Simulation summary

[DFT (PBEsol)] orthorhombic indium monoselenide (InSe) (space group Pnnm) (remark: doubtful: it relaxed to a cell whose proportions differ from the given one's by over 8%): V/N = 26 Å3/atom
[DFT (PBEsol)] Rh4Cu (space group I4/mmm): V/N = 13 Å3/atom